| formula | space group | system | functional | remark | result |
|---|---|---|---|---|---|
| ZrSiTe | P4/nmm, no. 129 | two-dimensional crystal, 1 layer | LDA | - | cleaving energy 0.4 J m-2 |
| ZnCdMgSeS$_2$ | C2, no. 5 | - | r²SCAN | doubtful: it includes the strain energy of another functional's geometry | E$_f$ -1.1 eV atom⁻¹ |
| cesium indium bromide Cs$_2$InBr$_5$ | I4mm, no. 107 | - | SG4 | doubtful | hole eff. mass (directional harmonic avg.) 2.023 m₀ |
| CdBa$_2$Se$_2$F$_2$ | P$\bar{4}$m2, no. 115 | neutral Ba vacancy, 28-atom cell | GGA-PBEsol | - | calculated energy gap between occupied and unoccupied states 0.000 eV |
| intermetallic TaNi$_4$Ga | C2/m, no. 12 | (100) facet, 4.2 Å film | r2SCAN+rVV10 | - | workfunction 4.7 eV |
| BaAgBiS3 | P21/m | (100) surface, 8.2 Å film | optB88-vdW | - | ionisation energy 5.0 eV |
| SrTeSe | Cc, no. 9 | - | r²SCAN | - | mixing energy relative to SrSe$_2$ and SrTe$_2$ in the C2/c structure 20.24 meV per atom |
| vanadium tungsten boride VW$_2$B$_2$ | P4/mbm, no. 127 | - | HISS | - | DOS near E$_F$ (about ±0.4 eV) 0.288 states/eV per atom |